Relaxed structures from a DFT study of Re on Mg's site in MgZnO2 (Pmc21)

They can include metastable forms and reference structures, such as a clean host or a free molecule. Learned potentials proposed many of the starting structures, and made any amorphous part.

A periodic cell (Mg15O32ReZn16, charge +1, atomic moments summing to 1.8 μB), relaxed in r2SCAN with forces of up to 0.17 eV/Å left:
64
Lattice="-6.5291 5.614 5.1527 -6.5291 5.614 -5.1527 -6.5291 -5.614 5.1527" pbc="T T T"
Mg -9.775 4.652 -2.572
Mg -6.505 4.541 -2.344
O -8.189 3.703 -1.956
O -4.822 3.697 -1.958
O -9.722 6.535 -2.001
Zn -11.235 9.279 -0.062
Re -13.036 0.469 0.042
Mg -9.852 0.936 -0.01
Mg -3.155 0.94 -0.01
Mg -6.506 0.962 -0.008
Zn -8.191 3.698 0.027
Zn -4.824 3.694 0.025
Zn -11.471 3.787 -0.025
Mg -9.74 6.534 -0.018
Mg -13.034 6.62 -0.01
O -11.578 1.887 0.526
O -6.506 4.665 0.545
O -8.187 1.82 0.58
O -4.824 1.818 0.578
O -9.804 4.668 0.592
O -13.03 4.776 0.619
O -11.359 7.455 0.57
O -13.034 9.994 0.776
Mg -6.505 4.608 2.512
Mg -9.765 -0.966 2.579
Mg -6.507 -0.937 2.55
Zn -8.152 1.836 2.559
Zn -4.853 1.83 2.554
Zn -14.62 1.867 2.56
Zn -11.437 1.866 2.562
Mg -16.279 4.644 2.558
Mg -9.79 4.645 2.556
Mg -13.034 4.671 2.579
Zn -11.386 7.444 2.566
Zn -14.684 7.453 2.569
O -8.142 3.739 3.132
O -4.87 3.735 3.131
O -8.121 -1.851 3.155
O -4.89 -1.852 3.151
O -13.03 0.852 3.156
O -9.809 0.918 3.151
O -6.503 0.931 3.168
O -14.655 3.729 3.156
O -11.411 3.729 3.158
O -16.32 6.507 3.175
O -13.036 6.544 3.174
O -9.748 6.506 3.176
Zn -8.068 -1.813 5.133
Mg -13.033 0.942 5.135
Mg -9.798 0.921 5.134
Zn -14.635 3.729 5.148
Zn -8.311 3.668 5.09
Zn -11.434 3.737 5.15
O -7.959 -3.72 5.676
O -9.742 -0.944 5.746
O -8.18 1.844 5.723
O -13.037 4.703 5.74
O -14.647 1.838 5.755
O -11.42 1.842 5.753
O -16.258 4.684 5.763
O -9.811 4.689 5.765
Zn -14.709 1.902 7.731
Zn -11.361 1.901 7.728
O -13.034 0.909 8.409

A periodic cell (Mg15O32ReZn16, charge +1, atomic moments summing to 1.8 μB), relaxed in r2SCAN with forces of up to 0.19 eV/Å left:
64
Lattice="-6.5291 5.614 5.1527 -6.5291 5.614 -5.1527 -6.5291 -5.614 5.1527" pbc="T T T"
Mg -9.759 4.668 -2.574
Mg -6.516 4.652 -2.554
O -8.135 3.759 -1.971
O -4.878 3.765 -2.004
O -9.734 6.548 -1.988
Mg -9.593 0.906 -0.071
Mg -3.26 0.9 -0.06
Zn -11.378 3.923 -0.052
Mg -6.448 0.963 -0.01
Zn -4.873 3.744 -0.004
Zn -8.107 3.761 0.022
Mg -13.027 6.593 -0.016
Mg -9.751 6.627 -0.009
Zn -11.384 9.404 -0.024
Re -12.689 1.101 0.204
O -8.06 1.877 0.587
O -4.826 1.866 0.58
O -13.035 4.706 0.603
O -9.743 4.746 0.574
O -6.482 4.719 0.638
O -11.406 7.527 0.563
O -13.128 10.392 0.59
O -11.105 1.985 0.669
Mg -6.505 -0.954 2.55
Zn -14.64 1.847 2.516
Mg -9.768 4.664 2.538
Mg -9.761 -0.949 2.583
Zn -8.093 1.865 2.572
Zn -4.85 1.879 2.566
Mg -16.286 4.624 2.554
Mg -13.032 4.66 2.581
Mg -6.509 4.674 2.616
Zn -14.634 7.506 2.564
Zn -11.414 7.494 2.554
Zn -11.318 1.894 2.783
O -14.653 3.712 3.136
O -8.147 3.754 3.142
O -16.265 6.513 3.129
O -9.805 6.522 3.136
O -4.87 -1.875 3.152
O -8.129 -1.848 3.158
O -12.991 0.921 3.16
O -9.715 0.911 3.229
O -6.468 0.91 3.171
O -11.391 3.776 3.182
O -4.875 3.764 3.163
O -13.03 6.533 3.172
Zn -8.112 -1.898 5.126
Zn -14.645 3.718 5.135
Zn -8.214 3.736 5.107
Mg -9.734 0.924 5.207
Mg -13.031 0.953 5.153
Zn -11.411 3.738 5.182
O -8.111 -3.873 5.612
O -9.736 -0.967 5.745
O -8.117 1.888 5.736
O -13.038 4.701 5.734
O -11.394 1.839 5.76
O -14.638 1.863 5.772
O -16.274 4.694 5.754
O -9.792 4.681 5.767
Zn -11.387 1.847 7.749
Zn -14.711 1.887 7.764
O -13.09 0.94 8.471

A periodic cell (Mg15O32ReZn16, charge -1, atomic moments summing to 1.9 μB), relaxed in r2SCAN with forces of up to 0.30 eV/Å left:
64
Lattice="-6.5291 5.614 5.1527 -6.5291 5.614 -5.1527 -6.5291 -5.614 5.1527" pbc="T T T"
Mg -6.496 4.724 -2.657
Mg -9.769 4.696 -2.571
O -8.124 3.791 -1.987
O -4.903 3.779 -2.007
O -9.752 6.582 -2.01
Mg -9.722 0.824 -0.066
Mg -3.243 0.94 -0.055
Mg -6.515 0.956 0.002
Zn -11.57 3.557 -0.005
Zn -8.183 3.746 0.007
Zn -4.902 3.752 -0.018
Mg -9.808 6.543 -0.027
Zn -11.391 9.387 0
Re -12.668 1.171 0.119
O -9.874 4.647 0.542
O -13.135 10.199 0.519
O -8.183 1.838 0.578
O -4.867 1.858 0.559
O -13.1 4.819 0.572
O -11.418 7.487 0.561
O -6.538 4.65 0.679
O -11.249 0.6 1.206
Mg -9.879 -0.818 2.453
Zn -14.625 1.854 2.502
Zn -4.875 1.888 2.547
Mg -13.034 4.683 2.525
Mg -9.839 4.665 2.513
Zn -11.452 7.52 2.548
Mg -6.565 -0.903 2.558
Zn -8.216 1.878 2.578
Mg -16.293 4.609 2.585
Zn -14.652 7.522 2.579
Zn -11.438 1.91 2.709
Mg -6.561 4.658 2.663
O -8.235 -1.776 3.113
O -4.907 -1.733 3.089
O -6.536 0.983 3.132
O -14.629 3.717 3.092
O -8.226 3.76 3.116
O -16.257 6.496 3.124
O -9.843 6.529 3.137
O -11.43 3.774 3.227
O -4.898 3.762 3.159
O -13.048 6.542 3.19
O -13.09 0.921 3.295
O -9.769 0.97 3.343
Zn -8.136 -1.803 5.099
Mg -6.54 1.03 5.105
Zn -14.556 3.622 5.081
Zn -8.239 3.735 5.099
Mg -13.047 0.904 5.247
Zn -11.412 3.71 5.242
Mg -9.804 0.941 5.294
O -8.113 -3.743 5.614
O -16.15 4.526 5.626
O -13.042 4.701 5.74
O -9.8 -0.961 5.781
O -14.691 1.783 5.771
O -8.168 1.887 5.758
O -9.799 4.719 5.762
O -11.45 1.844 5.888
Zn -14.776 1.948 7.739
Zn -11.428 1.93 7.962
O -13.203 0.931 8.419

A periodic cell (Mg15O32ReZn16, charge +1, atomic moments summing to 1.8 μB), relaxed in r2SCAN with forces of up to 0.13 eV/Å left:
64
Lattice="-6.5291 5.614 5.1527 -6.5291 5.614 -5.1527 -6.5291 -5.614 5.1527" pbc="T T T"
Mg -6.519 4.556 -2.354
O -9.769 6.557 -1.978
O -8.203 3.729 -1.946
O -4.843 3.722 -1.942
Zn -11.469 3.846 -0.064
Zn -11.275 9.282 -0.063
Mg -9.825 0.977 -0.031
Mg -6.522 0.984 -0.015
Mg -3.215 0.971 -0.031
Zn -8.191 3.733 0.042
Zn -4.862 3.729 0.044
Mg -9.762 6.56 0.004
Re -13.078 0.586 0.229
O -11.539 1.936 0.463
O -8.184 1.85 0.582
O -4.858 1.848 0.588
O -9.814 4.696 0.598
O -6.524 4.719 0.571
O -13.059 4.763 0.617
O -11.393 7.466 0.578
O -13.061 10.024 0.767
Mg -6.526 -0.915 2.536
Zn -11.44 1.888 2.522
Mg -9.793 -0.942 2.575
Mg -3.253 -0.933 2.568
Zn -14.698 1.916 2.608
Zn -8.168 1.858 2.562
Zn -4.895 1.862 2.569
Mg -13.055 4.687 2.583
Mg -9.81 4.667 2.558
Mg -6.53 4.689 2.56
Zn -14.698 7.481 2.562
Zn -11.406 7.475 2.572
O -8.144 -1.833 3.141
O -4.9 -1.808 3.12
O -13.068 0.885 3.108
O -8.162 3.758 3.113
O -4.899 3.767 3.14
O -9.832 0.94 3.152
O -6.531 0.943 3.177
O -11.432 3.742 3.154
O -14.689 3.773 3.171
O -16.325 6.537 3.165
O -9.761 6.537 3.161
O -13.051 6.562 3.167
Zn -8.114 -1.783 5.111
Mg -13.049 0.981 5.115
Mg -9.824 0.954 5.14
Mg -6.533 1.006 5.149
Zn -8.298 3.692 5.065
Zn -14.674 3.764 5.164
Zn -11.437 3.752 5.154
O -8.043 -3.697 5.714
O -9.768 -0.916 5.747
O -8.196 1.867 5.719
O -13.054 4.725 5.725
O -9.801 4.724 5.748
O -14.665 1.871 5.755
O -11.442 1.869 5.763
O -16.318 4.724 5.754
Mg -9.783 -0.936 7.711
Zn -14.669 1.895 7.75
Zn -11.405 1.913 7.764
O -13.024 0.953 8.485

A periodic cell (Mg15O32ReZn16, charge +1, atomic moments summing to 1.9 μB), relaxed in r2SCAN with forces of up to 0.17 eV/Å left:
64
Lattice="-6.5291 5.614 5.1527 -6.5291 5.614 -5.1527 -6.5291 -5.614 5.1527" pbc="T T T"
O -5.93 4.993 -4.229
Mg -6.466 4.654 -2.356
O -8.156 3.78 -1.99
O -9.809 6.535 -1.985
O -4.841 3.689 -1.93
Mg -9.801 0.944 -0.007
Mg -3.346 0.858 -0.016
Mg -6.549 0.952 -0.018
Zn -11.483 3.743 0.002
Zn -8.21 3.718 0.011
Zn -4.854 3.72 0.036
Mg -9.823 6.543 -0.016
Zn -11.259 9.306 -0.024
O -8.171 1.846 0.564
O -4.903 1.845 0.594
O -11.424 1.887 0.554
O -9.833 4.694 0.562
O -6.528 4.668 0.564
O -13.088 4.753 0.595
O -11.429 7.483 0.587
Zn -11.453 1.837 2.527
Zn -8.211 1.806 2.544
Mg -6.586 4.516 2.51
Mg -9.865 4.612 2.516
Zn -14.687 7.532 2.527
Mg -9.809 -0.961 2.561
Mg -6.542 -0.955 2.558
Mg -3.286 -0.966 2.59
Zn -4.925 1.839 2.568
Mg -13.083 4.669 2.561
Zn -11.461 7.458 2.58
Zn -14.698 1.863 2.724
O -8.246 3.683 3.032
O -14.711 3.746 3.133
O -11.481 3.72 3.146
O -8.164 -1.904 3.175
O -4.93 -1.854 3.175
O -13.078 0.941 3.245
O -9.835 0.887 3.189
O -6.555 0.909 3.172
O -4.916 3.748 3.17
O -16.304 6.537 3.167
O -13.09 6.536 3.16
O -9.826 6.482 3.167
Zn -8.239 3.955 5.02
Re -6.83 -4.956 5.07
Zn -8.151 -1.773 5.131
Mg -6.564 1.026 5.138
Zn -14.644 3.732 5.125
Zn -11.489 3.696 5.126
Mg -13.055 0.94 5.195
Mg -9.783 1.01 5.152
O -14.705 1.834 5.736
O -8.165 2.031 5.686
O -16.224 4.68 5.746
O -13.071 4.695 5.747
O -8.164 -3.807 5.753
O -9.77 -0.895 5.761
O -11.447 1.832 5.793
O -9.934 4.653 5.793
Mg -9.807 -0.942 7.724
Zn -14.857 1.903 7.663
Zn -11.332 1.931 7.74
O -13.035 0.834 8.379

A periodic cell (Mg39O80ReZn40, charge +3, atomic moments summing to 1.9 μB), relaxed in r2SCAN with forces of up to 0.22 eV/Å left:
160
Lattice="13.0582 0 0 6.5291 5.614 -10.3053 6.5291 11.228 5.1527" pbc="T T T"
Mg 9.824 4.631 -7.718
Mg 16.294 4.631 -7.716
Mg 13.059 4.651 -7.723
Zn 11.459 7.511 -7.724
Zn 14.651 7.51 -7.724
Mg 9.822 10.32 -7.73
Mg 13.057 10.297 -7.732
Mg 16.291 10.319 -7.73
Mg 19.585 10.319 -7.706
Mg 6.529 4.535 -7.637
O 6.526 6.543 -7.616
Zn 8.287 7.554 -7.551
Zn 17.821 7.554 -7.554
O 17.944 9.407 -7.163
O 21.227 9.408 -7.161
O 9.82 6.511 -7.129
O 13.055 6.525 -7.128
O 16.29 6.51 -7.128
O 11.425 9.38 -7.141
O 14.687 9.378 -7.141
O 13.056 12.169 -7.125
O 16.302 12.177 -7.121
O 19.585 12.18 -7.132
O 22.867 12.178 -7.12
Zn 4.864 3.71 -5.157
Zn 8.201 3.71 -5.159
Zn 11.448 3.728 -5.161
Zn 14.671 3.725 -5.158
Mg 6.529 6.568 -5.163
Mg 13.057 6.57 -5.155
Mg 13.058 12.174 -5.156
Mg 19.587 12.211 -5.162
Zn 14.874 14.867 -5.222
Zn 24.312 14.868 -5.223
Zn 17.992 14.98 -5.162
Zn 21.197 14.979 -5.159
Mg 9.833 6.547 -5.138
Mg 16.281 6.546 -5.137
Zn 8.177 9.402 -5.131
Zn 11.434 9.358 -5.144
Zn 14.676 9.358 -5.143
Zn 17.938 9.396 -5.134
Mg 16.324 12.169 -5.149
Mg 22.851 12.171 -5.149
O 6.532 4.696 -4.667
O 8.162 7.47 -4.678
O 17.953 7.467 -4.678
O 9.811 4.674 -4.561
O 13.06 4.693 -4.556
O 16.309 4.673 -4.56
O 11.435 7.476 -4.562
O 14.679 7.476 -4.562
O 19.585 10.324 -4.586
O 11.432 13.088 -4.553
O 14.686 13.087 -4.554
O 17.945 13.105 -4.578
O 21.23 13.104 -4.577
O 9.801 10.31 -4.542
O 13.056 10.314 -4.545
O 16.314 10.307 -4.544
O 13.061 15.932 -4.549
O 16.324 15.947 -4.536
O 22.86 15.947 -4.534
O 19.593 15.954 -4.543
Mg 6.529 4.65 -2.653
Zn 4.914 1.866 -2.591
Zn 8.143 1.866 -2.594
Zn 11.372 1.896 -2.567
Zn 14.743 1.899 -2.565
Mg 9.787 4.663 -2.597
Mg 13.058 4.677 -2.602
Mg 16.329 4.663 -2.595
Zn 8.164 7.484 -2.631
Zn 11.434 7.491 -2.573
Zn 14.676 7.49 -2.574
Zn 17.952 7.483 -2.631
Mg 9.796 10.264 -2.564
Mg 13.058 10.264 -2.574
Mg 16.321 10.262 -2.566
Mg 19.586 10.271 -2.61
Zn 11.412 13.053 -2.56
Zn 14.705 13.054 -2.561
Zn 17.963 13.084 -2.595
Zn 21.212 13.083 -2.594
O 6.529 6.522 -2.057
O 4.902 3.753 -2.021
O 8.156 3.752 -2.023
O 11.434 3.751 -1.982
O 14.681 3.752 -1.979
O 9.784 6.531 -2.006
O 13.055 6.52 -1.952
O 16.329 6.532 -2.007
O 8.149 9.352 -2.023
O 11.426 9.363 -1.985
O 14.689 9.363 -1.985
O 17.967 9.35 -2.02
O 9.775 12.138 -1.968
O 13.059 12.143 -1.975
O 16.342 12.138 -1.97
O 19.587 12.13 -1.989
O 11.398 14.958 -2.001
O 14.72 14.959 -2.003
O 17.971 14.957 -1.983
O 21.205 14.956 -1.981
O 13.058 0.915 -1.592
Mg 6.53 6.583 -0.067
Mg 3.357 0.931 -0.034
Mg 9.702 0.93 -0.034
Mg 6.53 0.983 0.007
Zn 4.93 3.775 -0.032
Zn 8.135 3.773 -0.035
Zn 11.407 3.932 -0.048
Zn 14.71 3.928 -0.043
Mg 9.771 6.608 -0.029
Mg 13.058 6.613 0.016
Mg 16.344 6.606 -0.03
Zn 8.144 9.378 -0.028
Zn 11.43 9.36 0.001
Zn 14.694 9.36 0
Zn 17.974 9.375 -0.024
Mg 9.777 12.177 -0.001
Mg 13.059 12.164 -0.004
Mg 16.342 12.177 -0.003
Mg 19.588 12.177 -0.035
Re 13.052 0.935 0.382
O 1.618 1.852 0.565
O 4.896 1.898 0.59
O 8.164 1.898 0.59
O 11.437 1.857 0.564
O 3.282 4.714 0.595
O 6.532 4.727 0.593
O 9.777 4.716 0.595
O 13.058 4.696 0.619
O 8.141 7.497 0.559
O 11.408 7.472 0.59
O 14.709 7.471 0.591
O 17.975 7.494 0.559
O 9.782 10.307 0.579
O 13.061 10.301 0.609
O 16.338 10.308 0.58
O 11.42 13.071 0.583
O 14.699 13.071 0.581
O 17.985 13.072 0.642
O 21.192 13.07 0.644
O 19.588 10.343 0.651
Zn 4.909 7.484 2.534
Zn 8.145 7.487 2.536
Mg 9.802 10.271 2.534
Mg 16.315 10.271 2.535
Zn 11.41 7.501 2.578
Zn 14.7 7.503 2.58
Mg 6.53 10.274 2.61
Mg 13.059 10.273 2.575
O 8.164 9.389 3.164
O 11.418 9.386 3.17
O 14.7 9.386 3.172
O 17.953 9.387 3.163
O 9.784 12.14 3.179
O 13.058 12.147 3.191
O 16.33 12.139 3.179

A periodic cell (Mg39O80ReZn40, charge +1, atomic moments summing to 1.7 μB), relaxed in r2SCAN:
160
Lattice="13.0582 0 0 6.5291 5.614 -10.3053 6.5291 11.228 5.1527" pbc="T T T"
Re 19.584 6.234 -9.976
Mg 16.322 10.288 -7.752
Mg 9.805 4.652 -7.717
Mg 13.059 4.666 -7.721
Mg 16.312 4.652 -7.72
Zn 8.192 7.525 -7.721
Zn 11.431 7.502 -7.742
Zn 14.692 7.502 -7.742
Zn 17.928 7.523 -7.728
Mg 9.791 10.289 -7.749
Mg 13.056 10.277 -7.738
Mg 19.585 10.313 -7.737
Mg 6.528 4.496 -7.534
O 6.531 6.461 -7.315
O 9.784 6.54 -7.154
O 16.337 6.539 -7.156
O 11.416 9.379 -7.151
O 14.696 9.379 -7.152
O 17.961 9.382 -7.158
O 21.21 9.385 -7.155
O 13.061 6.549 -7.149
O 13.055 12.149 -7.127
O 16.322 12.153 -7.135
O 19.582 12.175 -7.125
O 22.844 12.154 -7.135
Mg 6.528 6.564 -5.241
Mg 9.801 6.578 -5.171
Mg 13.058 6.591 -5.174
Mg 16.315 6.576 -5.171
Zn 8.15 9.367 -5.152
Zn 11.419 9.368 -5.155
Zn 14.689 9.367 -5.156
Zn 17.957 9.365 -5.155
Mg 13.057 12.176 -5.156
Mg 16.346 12.157 -5.164
Mg 19.585 12.207 -5.157
Mg 22.826 12.157 -5.164
Zn 14.833 14.873 -5.196
Zn 24.338 14.872 -5.196
Zn 17.972 14.991 -5.156
Zn 21.201 14.99 -5.159
Zn 4.849 3.715 -5.118
Zn 8.204 3.717 -5.117
Zn 11.439 3.742 -5.142
Zn 14.674 3.738 -5.144
O 6.526 4.692 -4.642
O 9.807 4.711 -4.562
O 13.058 4.721 -4.576
O 16.305 4.709 -4.561
O 8.143 7.466 -4.625
O 11.424 7.484 -4.582
O 14.693 7.484 -4.584
O 17.971 7.465 -4.624
O 13.055 10.308 -4.553
O 19.583 10.328 -4.566
O 11.403 13.046 -4.561
O 14.711 13.046 -4.56
O 17.95 13.108 -4.568
O 21.222 13.107 -4.569
O 9.779 10.299 -4.546
O 16.331 10.299 -4.546
O 16.324 15.946 -4.537
O 19.587 15.947 -4.54
O 22.849 15.947 -4.54
O 13.061 15.616 -4.412
Zn 4.894 1.863 -2.556
Zn 8.163 1.864 -2.558
Mg 6.526 4.66 -2.64
Mg 9.79 4.678 -2.593
Mg 13.058 4.699 -2.614
Mg 16.321 4.676 -2.592
Zn 8.149 7.483 -2.614
Zn 11.421 7.498 -2.59
Zn 14.692 7.498 -2.592
Zn 17.964 7.483 -2.614
Mg 9.778 10.266 -2.572
Mg 13.057 10.272 -2.582
Mg 16.336 10.266 -2.572
Mg 19.586 10.277 -2.593
Zn 11.4 13.047 -2.569
Zn 14.72 13.049 -2.568
Zn 17.963 13.104 -2.578
Zn 21.217 13.105 -2.579
Zn 11.44 1.885 -2.522
Zn 14.673 1.881 -2.524
O 4.897 3.763 -2.02
O 8.156 3.764 -2.022
O 11.435 3.786 -2.024
O 14.678 3.781 -2.019
O 6.528 6.52 -2.013
O 9.785 6.548 -1.997
O 16.328 6.547 -1.996
O 13.057 6.557 -1.985
O 8.145 9.356 -1.998
O 11.421 9.377 -1.999
O 14.694 9.377 -1.999
O 17.969 9.356 -1.997
O 9.766 12.132 -1.955
O 13.059 12.147 -1.974
O 16.354 12.132 -1.955
O 19.59 12.145 -1.977
O 11.369 14.922 -1.957
O 14.746 14.924 -1.956
O 17.964 14.981 -1.979
O 21.211 14.981 -1.98
Zn 11.456 3.861 -0.055
Mg 3.223 0.972 -0.008
Mg 6.529 0.978 0.011
Mg 9.833 0.975 -0.01
Zn 4.895 3.76 -0.024
Zn 8.157 3.762 -0.026
Zn 14.665 3.852 -0.049
Mg 6.528 6.566 -0.038
Mg 9.784 6.596 -0.023
Mg 13.057 6.634 -0.015
Mg 16.328 6.595 -0.022
Zn 8.145 9.369 -0.005
Zn 11.421 9.382 -0.012
Zn 14.697 9.381 -0.012
Zn 17.971 9.366 -0.004
Mg 9.771 12.186 0.018
Mg 13.058 12.184 0.002
Mg 16.346 12.187 0.019
Mg 19.586 12.188 -0.013
O 1.535 1.955 0.547
O 11.523 1.963 0.534
O 4.865 1.875 0.571
O 8.192 1.877 0.571
O 3.262 4.714 0.582
O 6.527 4.699 0.592
O 9.794 4.715 0.578
O 13.06 4.772 0.601
O 8.147 7.482 0.571
O 11.411 7.5 0.578
O 14.702 7.5 0.579
O 17.967 7.48 0.571
O 9.779 10.312 0.599
O 13.059 10.314 0.602
O 16.338 10.312 0.598
O 19.586 10.338 0.647
O 11.417 13.07 0.605
O 14.699 13.071 0.603
O 17.979 13.091 0.64
O 21.195 13.088 0.64
Zn 4.897 7.467 2.552
Zn 8.153 7.468 2.552
Zn 11.418 7.503 2.566
Zn 14.686 7.502 2.567
Mg 6.527 10.281 2.615
Mg 9.791 10.28 2.563
Mg 13.056 10.282 2.573
Mg 16.322 10.28 2.562
O 8.162 9.36 3.162
O 11.419 9.384 3.166
O 14.693 9.384 3.165
O 17.951 9.359 3.163
O 9.774 12.147 3.185
O 16.338 12.148 3.184
O 13.057 12.15 3.193
O 19.582 12.143 3.408

A periodic cell (Mg39O80ReZn40, charge -1, atomic moments summing to 1.9 μB), relaxed in r2SCAN:
160
Lattice="13.0582 0 0 6.5291 5.614 -10.3053 6.5291 11.228 5.1527" pbc="T T T"
O 7.675 5.208 -8.963
Mg 9.651 4.661 -7.84
Mg 16.321 4.648 -7.734
Mg 13.019 4.657 -7.723
Zn 8.118 7.459 -7.749
Zn 11.395 7.469 -7.724
Zn 14.692 7.473 -7.742
Zn 17.991 7.451 -7.749
Mg 9.775 10.262 -7.726
Mg 13.046 10.263 -7.723
Mg 16.323 10.254 -7.726
Mg 19.586 10.258 -7.727
Mg 6.568 4.685 -7.429
O 17.95 9.342 -7.15
O 9.77 6.518 -7.127
O 13.052 6.539 -7.138
O 16.335 6.537 -7.141
O 11.412 9.361 -7.138
O 14.683 9.359 -7.145
O 21.211 9.361 -7.12
O 13.051 12.134 -7.127
O 16.32 12.127 -7.126
O 19.581 12.126 -7.119
O 22.832 12.132 -7.123
O 6.496 6.604 -6.944
Zn 11.377 3.768 -5.176
Mg 9.78 6.576 -5.158
Mg 13.041 6.587 -5.169
Mg 16.317 6.59 -5.162
Zn 14.674 9.376 -5.15
Zn 17.942 9.361 -5.151
Mg 13.043 12.249 -5.153
Mg 22.871 12.238 -5.152
Zn 18.047 14.925 -5.196
Zn 21.213 14.945 -5.163
Zn 14.703 15.018 -5.223
Zn 4.867 3.759 -5.087
Zn 14.667 3.756 -5.136
Zn 8.173 9.369 -5.141
Zn 11.411 9.382 -5.146
Mg 19.593 12.149 -5.149
Mg 16.314 12.203 -5.15
Zn 24.624 15.189 -5.137
Zn 8.18 3.733 -5.014
Mg 6.518 6.627 -5.006
O 16.476 15.873 -4.665
O 13.024 4.715 -4.572
O 11.414 7.496 -4.57
O 14.675 7.488 -4.577
O 13.048 10.355 -4.56
O 14.69 13.149 -4.561
O 17.971 13.052 -4.564
O 21.204 13.065 -4.553
O 11.43 13.2 -4.581
O 6.515 4.716 -4.507
O 9.792 4.732 -4.483
O 16.296 4.728 -4.533
O 8.185 7.505 -4.497
O 17.912 7.505 -4.496
O 16.31 10.325 -4.548
O 19.579 10.289 -4.523
O 9.796 10.354 -4.532
O 19.612 15.914 -4.535
O 22.778 15.884 -4.533
Zn 11.374 1.898 -2.55
Mg 13.032 4.685 -2.605
Mg 16.312 4.69 -2.565
Zn 11.41 7.501 -2.579
Zn 14.68 7.495 -2.585
Mg 9.78 10.309 -2.556
Mg 13.041 10.293 -2.586
Mg 16.323 10.279 -2.569
Zn 11.416 13.142 -2.601
Zn 14.683 13.098 -2.559
Zn 17.937 13.126 -2.575
Zn 21.202 13.114 -2.566
Zn 4.882 1.872 -2.539
Zn 8.143 1.858 -2.528
Zn 14.671 1.908 -2.508
Mg 6.515 4.661 -2.534
Mg 9.784 4.686 -2.53
Zn 8.168 7.525 -2.513
Zn 17.938 7.517 -2.51
Mg 19.577 10.295 -2.549
O 4.875 3.766 -1.974
O 8.153 3.758 -1.973
O 11.417 3.781 -1.983
O 14.668 3.809 -2.01
O 6.525 6.543 -1.966
O 13.044 6.552 -1.984
O 16.303 6.555 -1.953
O 11.412 9.384 -1.994
O 14.676 9.381 -2.009
O 16.319 12.142 -1.968
O 9.789 12.182 -1.954
O 13.033 12.157 -1.98
O 17.879 15.011 -2.008
O 21.196 14.992 -1.966
O 9.792 6.553 -1.938
O 8.152 9.408 -1.937
O 17.953 9.397 -1.939
O 19.57 12.167 -1.94
O 11.418 14.993 -1.918
O 14.709 14.887 -1.801
Mg 3.236 0.942 0.023
Mg 6.534 0.94 0.027
Mg 9.835 0.886 0.005
Zn 4.876 3.744 0.023
Zn 8.174 3.734 0.02
Zn 11.473 3.745 -0.007
Zn 14.676 3.824 -0.023
Mg 6.524 6.567 0.01
Mg 9.798 6.568 0.025
Mg 13.05 6.603 -0.013
Mg 16.316 6.6 0.015
Zn 11.413 9.378 0.001
Zn 14.684 9.382 -0.017
Mg 9.776 12.214 0.024
Mg 13.039 12.209 -0.007
Mg 16.308 12.2 0.007
Mg 19.569 12.205 0.036
Re 13.086 0.472 0.147
Zn 8.144 9.392 0.07
Zn 17.965 9.391 0.068
O 11.5 1.833 0.51
O 8.197 1.847 0.575
O 4.895 1.862 0.59
O 1.663 2.003 0.576
O 3.272 4.738 0.61
O 6.534 4.691 0.605
O 9.816 4.682 0.605
O 13.047 4.75 0.614
O 8.158 7.475 0.577
O 11.421 7.493 0.582
O 14.678 7.501 0.582
O 17.959 7.483 0.576
O 9.798 10.34 0.614
O 13.05 10.332 0.58
O 16.302 10.329 0.596
O 11.415 13.101 0.623
O 14.673 13.061 0.646
O 17.933 13.116 0.609
O 21.198 13.108 0.639
O 19.583 10.351 0.691
Mg 13.058 10.284 2.549
Zn 4.878 7.474 2.579
Zn 8.154 7.457 2.566
Zn 11.427 7.464 2.571
Zn 14.676 7.476 2.576
Mg 9.818 10.284 2.593
Mg 16.292 10.264 2.571
Mg 6.496 10.275 2.706
O 8.191 9.338 3.097
O 11.454 9.347 3.114
O 17.891 9.33 3.1
O 14.661 9.356 3.147
O 13.036 12.139 3.206
O 16.304 12.133 3.188
O 9.768 12.161 3.191
O 19.537 12.214 3.265
